* methylated amorphous SiO2 (a model of SiOCH), with 2.8 Si-CH3 and 1.4 OH per nm², bis(ethylcyclopentadienyl)ruthenium adsorbed on a full inhibitor layer of butylphosphonic acid (bound by BuPO3H2 + OH* → PC4H10O3* + H2O; 0.7 per nm²), 1.45 nm² cell, gas at 10 Pa: transition-state theory on rev-vdW-DF2//r2SCAN+rVV10 (remark: not checked against measurements; one patch of a glass that a learned potential made; the slab may have a lower form; with estimated vibrations) log10 of the equilibrium fractional coverage by the intact molecule at 250 °C, ignoring reactions -7.2
* clean W(110) surface, bis(ethylcyclopentadienyl)ruthenium adsorbed on a full inhibitor layer of butanal (bound by butanal → C4H7O* + ½ H2; 4.0 per nm²), 1.48 nm² cell, gas at 10 Pa: transition-state theory on r2SCAN+rVV10 (remark: not checked against measurements; with estimated vibrations) log10 of the equilibrium fractional coverage by the intact molecule at 250 °C, ignoring reactions -8.7